Calculated properties

thallium tetrachlorozincate (Tl2ZnCl4) (P2_1) was studied in DFT (PBE), where its E_f equals -1.14 eV per atom. L12 GaNi3 was studied in DFT (PBE), where its E_f equals -0.29 eV per atom. ordered HgSe0.4Te0.6 (Imm2) was studied in PET-OMat-S (machine-learned potential), where its E_f equals -0.17 eV per atom. In3SbAs2 (Cmc2_1) was studied in MACE-MPA-0+D3(BJ) (machine-learned potential), where its E_f equals -0.14 eV per atom.